First-principles data

- a 6-layer stack of WS2 in AbA BcB AbA CaC BcB CaC stacking, sites lettered from the bottom, anions in capitals: DFT (LDA) (remark: not checked against measurements) valence band maximum relative to the vacuum above -5.181 eV, conduction band minimum relative to the vacuum above -4.321 eV